Relaxed structures from a DFT study of Au on Ga's site at the perfect screw dislocation in GaAs (F-43m)

They can include metastable forms and reference structures, such as a clean host or a free molecule. Learned potentials proposed many of the starting structures, and made any amorphous part.

The defect in the dipole's cell (As288AuGa287, charge +1, net moment 1 μB), relaxed in r2SCAN:
576
Lattice="21.2493 -19.6576 2.0034 20.655 19.6576 -2.0062 0 0 16.0337" pbc="T T T"
Ga 30.106 10.247 -0.987
As 27.773 9.485 -0.768
Ga 13.837 6.888 -0.67
As 13.84 9.343 -0.74
As 25.466 6.192 -0.565
Ga 16.152 10.18 -0.593
Ga 23.121 10.265 -0.571
As 16.147 12.637 -0.558
Ga 25.426 13.563 -0.6
As 18.511 6.127 -0.5
Ga 20.819 6.969 -0.485
As 20.808 9.424 -0.529
As 23.111 12.721 -0.511
Ga 18.457 13.478 -0.474
Ga 18.541 3.676 -0.353
As 18.431 15.932 -0.327
Ga 20.733 16.785 -0.3
Ga 16.429 0.384 -0.038
Ga 23.248 0.446 -0.037
Ga 40.721 0.404 0.024
As 20.656 19.234 -0.035
Ga 5.788 0.483 0.11
As 25.711 -3.653 0.415
Ga 14.122 -2.95 0.383
As 5.686 2.921 0.384
Ga 36.005 3.629 0.399
Ga 28.044 -2.861 0.525
As 33.687 2.772 0.547
Ga 8.003 3.689 0.622
As 11.853 -3.877 0.691
As 8.009 6.155 0.739
Ga 11.811 -6.29 0.766
As 30.396 -6.96 0.854
Ga 31.296 6.97 0.882
As 10.333 9.393 0.993
As 31.292 9.424 0.964
As 9.458 -6.959 1.11
Ga 10.329 6.931 1.071
Ga 32.695 -6.136 1.204
As 28.95 6.257 1.18
Ga 12.66 10.174 1.213
As 32.658 -3.635 1.304
As 12.728 2.785 1.335
Ga 28.928 3.83 1.277
Ga 26.611 10.289 1.283
As 15.017 6.092 1.379
Ga 24.299 7.004 1.45
As 17.321 9.381 1.427
As 24.294 9.458 1.417
As 26.613 12.748 1.357
Ga 14.972 13.456 1.429
Ga 7.038 -2.765 1.523
Ga 15.031 3.634 1.526
As 21.99 6.16 1.527
Ga 17.33 6.925 1.479
Ga 19.633 10.22 1.475
As 19.621 12.675 1.524
Ga 21.931 13.517 1.518
As 4.736 -3.637 1.579
Ga 35.002 -2.913 1.583
As 26.662 2.919 1.595
As 10.712 -0.565 1.66
As 19.713 2.854 1.688
Ga 22.013 3.706 1.674
As 21.895 15.969 1.675
As 34.833 -0.469 1.916
Ga 12.946 0.37 1.921
As 17.505 -0.449 2.031
As 24.398 -0.393 2.014
Ga 2.28 0.439 1.999
Ga 19.796 0.408 1.982
Ga 37.184 0.38 2.006
Ga 26.688 0.479 1.999
As 6.956 -0.332 2.093
As 20.006 -16.805 2.283
Ga 22.31 -15.954 2.302
As 22.2 -3.688 2.302
Ga 17.57 -2.9 2.28
As 22.282 -13.501 2.441
As 19.921 -6.983 2.445
As 15.269 -3.746 2.404
Ga 24.505 -2.844 2.355
As 37.16 2.821 2.369
Ga 4.533 3.727 2.406
Ga 17.635 -12.733 2.48
Ga 24.594 -12.669 2.518
As 17.622 -10.276 2.537
Ga 19.935 -9.44 2.491
Ga 15.28 -6.198 2.536
Ga 22.231 -6.146 2.455
As 15.318 -13.566 2.571
As 24.588 -10.212 2.553
As 26.9 -6.923 2.626
Ga 10.61 -2.91 2.61
Ga 12.969 -9.465 2.748
Ga 26.902 -9.378 2.689
As 29.246 -3.662 2.67
As 9.176 3.011 2.725
Ga 32.559 3.708 2.689
As 12.968 -7.018 2.766
Ga 29.234 -6.135 2.808
As 32.511 6.155 2.811
Ga 30.111 10.254 3.026
Ga 9.074 0.607 3.069
As 11.522 6.104 3.143
As 33.909 -7.027 3.198
Ga 8.286 -6.095 3.181
As 30.235 3.119 3.164
Ga 11.524 3.637 3.235
Ga 13.839 6.916 3.339
Ga 27.784 7.01 3.254
As 13.829 9.379 3.268
As 27.783 9.466 3.253
As 8.312 -3.626 3.357
Ga 31.523 -2.909 3.396
As 25.469 6.191 3.445
Ga 16.148 10.192 3.412
Ga 23.117 10.257 3.437
As 16.138 12.65 3.445
Ga 25.422 13.554 3.401
As 18.502 6.116 3.507
Ga 20.812 6.961 3.522
As 20.804 9.416 3.477
As 23.108 12.712 3.495
Ga 18.45 13.487 3.534
As 36.204 -3.744 3.563
Ga 3.541 -2.832 3.642
As 16.219 2.812 3.59
Ga 25.483 3.74 3.595
Ga 38.51 -2.901 3.69
Au 29.693 0.834 3.67
As 23.184 2.888 3.697
Ga 18.528 3.66 3.655
As 18.419 15.943 3.679
Ga 20.723 16.793 3.711
As 38.439 -0.449 3.938
As 27.73 -0.546 4.047
As 3.384 -0.394 3.985
As 20.965 -0.422 4.005
Ga 16.265 0.374 3.974
Ga 23.242 0.44 3.984
Ga 40.739 0.404 3.993
As 20.633 19.241 3.983
As 13.937 -0.48 4.073
Ga 5.652 0.438 4.072
Ga 33.813 0.39 4.072
As 23.478 -16.772 4.283
Ga 18.823 -15.998 4.316
As 18.737 -3.721 4.299
Ga 21.035 -2.871 4.276
Ga 18.763 -6.174 4.444
As 25.636 -3.715 4.429
Ga 14.077 -2.924 4.39
As 5.709 2.905 4.393
Ga 35.989 3.643 4.441
As 18.795 -13.544 4.466
As 25.759 -13.478 4.53
Ga 21.108 -12.706 4.454
As 21.092 -10.252 4.499
Ga 23.405 -9.425 4.541
As 16.455 -7.009 4.527
As 23.381 -6.974 4.487
As 31.582 -0.578 4.464
Ga 14.173 -12.724 4.624
Ga 16.468 -9.459 4.559
Ga 25.69 -6.16 4.588
Ga 27.944 -2.94 4.55
As 33.676 2.805 4.619
Ga 28.074 -12.665 4.705
As 14.157 -10.282 4.702
As 28.073 -10.213 4.716
As 11.743 -3.658 4.676
Ga 7.997 3.829 4.684
Ga 11.757 -6.141 4.767
As 7.987 6.25 4.763
Ga 30.4 -9.442 4.949
As 30.406 -6.987 4.874
Ga 31.284 6.948 4.888
As 10.338 9.402 5.006
As 31.288 9.407 4.971
As 9.449 -6.942 5.128
Ga 10.334 6.945 5.078
Ga 32.756 -6.307 5.203
As 28.96 6.17 5.22
As 32.802 -3.884 5.288
Ga 28.98 3.701 5.289
Ga 12.664 10.174 5.256
Ga 26.601 10.292 5.284
As 12.722 2.734 5.373
As 15.011 6.074 5.382
As 17.319 9.378 5.429
As 24.289 9.453 5.425
As 26.597 12.743 5.365
Ga 7.058 -2.808 5.496
Ga 15.028 3.61 5.541
As 21.985 6.159 5.533
Ga 17.325 6.919 5.486
Ga 24.294 6.998 5.457
Ga 19.633 10.22 5.48
As 19.624 12.678 5.526
Ga 14.978 13.445 5.451
Ga 21.936 13.522 5.522
As 4.742 -3.652 5.578
Ga 35.069 -2.947 5.59
As 26.661 2.895 5.586
Ga 9.039 0.554 5.674
As 19.709 2.853 5.693
Ga 22.01 3.705 5.678
As 21.906 15.978 5.675
As 35.115 -0.494 5.918
Ga 26.645 0.448 5.949
As 17.501 -0.458 5.978
As 6.83 -0.389 6.023
As 24.364 -0.4 6.04
Ga 2.275 0.44 6.042
Ga 19.782 0.405 5.957
Ga 37.365 0.386 6.004
Ga 12.852 0.329 6.137
As 20.002 -16.807 6.285
Ga 22.307 -15.962 6.304
As 22.188 -3.694 6.322
Ga 17.559 -2.905 6.276
As 22.282 -13.508 6.448
As 15.26 -3.757 6.386
Ga 24.487 -2.844 6.374
As 37.196 2.818 6.373
Ga 4.53 3.725 6.386
Ga 17.632 -12.73 6.497
Ga 24.594 -12.673 6.529
Ga 19.933 -9.441 6.506
As 19.917 -6.986 6.462
Ga 15.276 -6.209 6.533
Ga 22.226 -6.149 6.471
As 15.317 -13.559 6.597
As 17.62 -10.275 6.552
As 24.581 -10.221 6.561
As 26.888 -6.956 6.629
Ga 12.961 -9.473 6.724
Ga 26.901 -9.41 6.695
As 12.957 -7.02 6.715
As 29.218 -3.709 6.651
As 9.171 2.866 6.656
Ga 29.212 -6.161 6.816
Ga 10.608 -3.013 6.824
Ga 32.427 3.649 6.758
As 32.459 6.111 6.832
As 31.672 -0.647 7
Ga 30.103 10.242 7.031
As 10.696 -0.589 7.085
As 11.508 6.096 7.146
Ga 8.264 -6.103 7.201
Ga 31.565 -3.07 7.2
Ga 11.48 3.635 7.21
Ga 27.766 7.03 7.229
As 27.772 9.474 7.248
As 33.912 -7.03 7.27
As 30.122 2.857 7.291
Ga 13.839 6.885 7.346
As 13.841 9.339 7.276
As 8.269 -3.648 7.397
As 25.465 6.179 7.446
Ga 16.153 10.178 7.422
Ga 23.119 10.266 7.443
Ga 25.424 13.565 7.413
As 18.508 6.127 7.515
Ga 20.817 6.969 7.529
As 20.806 9.425 7.486
As 16.149 12.635 7.457
As 23.109 12.722 7.505
Ga 18.458 13.478 7.542
As 36.215 -3.757 7.599
Ga 3.556 -2.822 7.642
As 16.241 2.819 7.607
Ga 25.489 3.722 7.589
Ga 38.514 -2.905 7.714
As 23.178 2.888 7.701
Ga 18.538 3.675 7.663
As 18.435 15.932 7.688
Ga 20.736 16.786 7.717
Ga 33.821 0.324 7.873
As 38.451 -0.457 7.998
As 3.482 -0.38 7.997
As 20.908 -0.422 8.017
As 27.773 -0.407 8.008
Ga 16.429 0.383 7.978
Ga 23.19 0.44 7.988
Ga 40.734 0.405 8.028
As 20.658 19.235 7.978
As 14.189 -0.502 8.06
Ga 5.787 0.483 8.126
As 23.472 -16.768 8.293
Ga 18.841 -15.985 8.327
As 18.712 -3.722 8.308
Ga 21.01 -2.871 8.284
Ga 29.981 0.553 8.307
As 25.687 -3.67 8.429
Ga 14.121 -2.951 8.4
As 5.686 2.921 8.4
Ga 35.983 3.617 8.43
As 18.809 -13.534 8.474
As 25.762 -13.478 8.542
Ga 21.119 -12.697 8.461
As 21.104 -10.243 8.507
As 16.434 -7.013 8.538
As 23.403 -6.955 8.496
Ga 18.744 -6.176 8.454
Ga 27.997 -2.825 8.525
Ga 14.131 -12.74 8.639
Ga 16.445 -9.469 8.57
Ga 23.417 -9.409 8.55
Ga 25.716 -6.125 8.589
As 33.674 2.739 8.591
Ga 8.003 3.687 8.64
As 14.122 -10.279 8.712
As 28.074 -10.197 8.744
As 11.852 -3.879 8.708
Ga 28.07 -12.644 8.751
Ga 11.809 -6.292 8.784
As 8.01 6.153 8.758
As 30.404 -6.973 8.882
Ga 31.282 6.968 8.897
Ga 30.408 -9.435 8.965
As 10.336 9.387 9.014
As 31.289 9.423 8.984
As 9.457 -6.963 9.127
Ga 10.33 6.927 9.09
Ga 32.718 -6.185 9.23
As 28.939 6.258 9.205
Ga 12.667 10.158 9.238
As 32.715 -3.707 9.321
Ga 28.951 3.835 9.262
Ga 26.606 10.298 9.29
As 12.729 2.784 9.353
As 15.017 6.092 9.398
As 17.321 9.381 9.445
As 24.292 9.459 9.429
As 26.61 12.754 9.369
Ga 7.037 -2.765 9.539
Ga 15.031 3.634 9.544
As 21.987 6.161 9.542
Ga 17.33 6.925 9.496
Ga 24.296 7.003 9.455
Ga 19.633 10.22 9.492
As 19.619 12.676 9.542
Ga 14.98 13.443 9.451
Ga 21.929 13.518 9.535
As 4.734 -3.635 9.594
Ga 35.041 -2.936 9.6
As 26.666 2.908 9.592
As 10.712 -0.565 9.677
As 19.71 2.854 9.705
Ga 22.01 3.707 9.684
As 21.893 15.97 9.694
As 34.932 -0.487 9.906
Ga 12.948 0.37 9.939
As 24.345 -0.396 10.027
Ga 2.282 0.44 10.014
Ga 19.782 0.409 10.009
Ga 26.612 0.444 9.952
Ga 37.248 0.38 10.01
As 17.495 -0.451 10.054
As 6.954 -0.332 10.11
As 20.011 -16.804 10.297
Ga 22.314 -15.951 10.317
As 22.19 -3.693 10.319
Ga 17.566 -2.902 10.302
As 15.266 -3.749 10.424
Ga 24.488 -2.838 10.362
As 37.182 2.82 10.379
Ga 4.535 3.729 10.422
As 22.285 -13.498 10.458
Ga 17.628 -12.739 10.499
Ga 24.596 -12.665 10.536
Ga 19.932 -9.443 10.509
As 19.918 -6.987 10.464
Ga 22.227 -6.147 10.472
As 15.311 -13.578 10.592
As 17.618 -10.282 10.555
As 24.591 -10.207 10.57
As 26.906 -6.914 10.637
Ga 15.277 -6.201 10.555
Ga 10.61 -2.909 10.626
Ga 26.904 -9.371 10.706
As 29.263 -3.639 10.652
As 9.176 3.01 10.742
Ga 32.481 3.66 10.713
Ga 12.965 -9.469 10.766
As 12.966 -7.021 10.785
Ga 29.235 -6.113 10.819
As 32.48 6.12 10.825
Ga 30.03 0.622 10.891
Ga 30.109 10.263 11.038
Ga 9.073 0.606 11.085
As 33.922 -7.049 11.23
Ga 8.285 -6.093 11.195
As 30.133 3.029 11.224
As 11.524 6.102 11.162
Ga 27.766 7.045 11.247
Ga 11.525 3.635 11.254
As 13.831 9.375 11.295
As 27.776 9.491 11.264
As 8.312 -3.624 11.373
Ga 31.572 -2.953 11.36
Ga 13.841 6.913 11.361
Ga 16.15 10.189 11.434
Ga 25.421 13.556 11.416
As 18.503 6.117 11.525
As 25.464 6.199 11.454
Ga 20.813 6.962 11.537
As 20.805 9.417 11.494
Ga 23.118 10.256 11.452
As 16.139 12.647 11.471
As 23.109 12.712 11.511
As 36.22 -3.758 11.589
As 16.22 2.813 11.609
Ga 25.478 3.746 11.567
Ga 18.451 13.485 11.555
Ga 38.522 -2.905 11.712
Ga 3.539 -2.831 11.66
As 23.182 2.895 11.709
Ga 18.529 3.662 11.673
As 18.418 15.941 11.706
Ga 20.721 16.792 11.733
As 27.934 -0.326 11.939
As 38.461 -0.452 11.961
As 3.38 -0.393 12.004
As 20.962 -0.42 12.033
Ga 16.262 0.376 11.997
Ga 23.236 0.448 12.001
Ga 33.954 0.379 12.032
Ga 40.754 0.405 12.014
As 20.63 19.241 12.011
As 13.936 -0.479 12.093
Ga 5.649 0.439 12.089
As 31.725 -0.579 12.216
As 23.481 -16.77 12.298
Ga 18.838 -15.991 12.331
As 18.738 -3.722 12.319
Ga 21.037 -2.87 12.295
As 25.69 -3.642 12.424
Ga 14.077 -2.922 12.409
As 5.709 2.906 12.41
Ga 36.015 3.651 12.444
As 18.805 -13.536 12.481
As 25.761 -13.476 12.547
Ga 21.117 -12.694 12.47
As 21.105 -10.237 12.515
As 16.453 -7.015 12.544
As 23.409 -6.942 12.501
Ga 18.761 -6.176 12.462
Ga 27.987 -2.77 12.482
Ga 14.152 -12.749 12.64
Ga 16.459 -9.468 12.575
Ga 23.419 -9.4 12.556
Ga 25.724 -6.105 12.595
As 33.71 2.796 12.594
Ga 28.075 -12.662 12.721
As 14.147 -10.3 12.718
As 28.074 -10.209 12.732
As 11.742 -3.655 12.694
Ga 7.997 3.83 12.7
Ga 11.757 -6.138 12.784
As 7.987 6.251 12.779
As 30.408 -6.979 12.883
Ga 31.291 6.967 12.889
Ga 30.4 -9.436 12.963
As 10.337 9.405 13.02
As 31.29 9.421 12.984
As 9.448 -6.935 13.143
Ga 10.333 6.947 13.094
Ga 32.758 -6.31 13.223
Ga 28.918 3.803 13.25
As 28.952 6.238 13.212
As 32.8 -3.889 13.299
Ga 12.66 10.181 13.278
Ga 26.598 10.3 13.301
As 12.722 2.734 13.391
As 15.013 6.073 13.403
As 24.289 9.455 13.442
As 26.596 12.749 13.383
Ga 7.058 -2.807 13.513
Ga 17.326 6.918 13.505
Ga 24.294 6.999 13.47
As 17.321 9.377 13.45
Ga 19.635 10.219 13.499
As 19.626 12.676 13.546
Ga 14.972 13.448 13.473
Ga 21.938 13.521 13.54
As 4.742 -3.651 13.595
Ga 35.071 -2.961 13.607
As 26.642 2.946 13.596
Ga 15.029 3.609 13.561
As 21.985 6.162 13.551
Ga 9.038 0.554 13.69
As 19.713 2.855 13.712
Ga 22.013 3.71 13.692
As 21.907 15.976 13.695
As 35.143 -0.502 13.938
Ga 26.715 0.505 13.887
As 17.505 -0.456 14
As 6.828 -0.388 14.04
As 24.435 -0.381 14.029
Ga 19.788 0.407 13.982
Ga 37.391 0.383 14.03
Ga 2.273 0.439 14.065
Ga 12.85 0.33 14.155
As 20.013 -16.805 14.3
Ga 22.314 -15.957 14.32
As 22.215 -3.678 14.336
Ga 17.562 -2.903 14.294
As 15.263 -3.754 14.403
Ga 24.522 -2.829 14.38
As 37.209 2.82 14.381
Ga 4.53 3.726 14.404
As 22.288 -13.503 14.464
Ga 17.64 -12.723 14.509
Ga 24.599 -12.665 14.545
Ga 19.941 -9.431 14.52
As 19.93 -6.975 14.477
Ga 15.278 -6.206 14.548
Ga 22.241 -6.135 14.484
As 15.325 -13.553 14.609
As 17.627 -10.268 14.568
As 24.587 -10.211 14.576
As 26.894 -6.937 14.639
As 29.206 -3.672 14.622
Ga 12.964 -9.467 14.737
Ga 26.905 -9.396 14.708
As 12.96 -7.015 14.73
As 9.17 2.867 14.673
Ga 32.515 3.678 14.699
Ga 29.215 -6.136 14.815
Ga 10.608 -3.011 14.841
As 31.7 -0.609 14.752
As 32.47 6.133 14.833
As 10.694 -0.588 15.102
Ga 8.264 -6.1 15.217
Ga 31.528 -3.038 15.17
As 30.134 3.049 15.228
Ga 11.479 3.636 15.227
As 11.507 6.098 15.162
Ga 27.765 7.045 15.25
As 33.904 -7.019 15.296
As 8.269 -3.646 15.414
Ga 29.804 0.698 15.42
As 36.198 -3.754 15.63
As 16.244 2.819 15.624
Ga 25.481 3.739 15.616
Ga 38.502 -2.905 15.738
Ga 3.557 -2.823 15.661
As 23.182 2.893 15.72
Ga 33.826 0.371 15.857
As 38.433 -0.457 16.041
As 3.483 -0.381 16.017
As 20.95 -0.414 16.029
As 27.799 -0.407 16.046
As 14.188 -0.501 16.077
As 23.472 -16.768 16.312
Ga 18.852 -15.981 16.34
As 18.726 -3.714 16.322
Ga 21.028 -2.864 16.298
As 18.815 -13.53 16.487
Ga 21.124 -12.692 16.476
As 21.11 -10.237 16.523
As 23.413 -6.945 16.512
Ga 18.753 -6.17 16.468
As 25.763 -13.476 16.558
Ga 14.146 -12.726 16.649
Ga 16.452 -9.461 16.584
Ga 23.423 -9.402 16.567
As 16.441 -7.005 16.553
Ga 25.729 -6.117 16.608
As 14.129 -10.267 16.725
Ga 28.071 -12.641 16.766
As 28.074 -10.192 16.757
Ga 30.407 -9.427 16.975
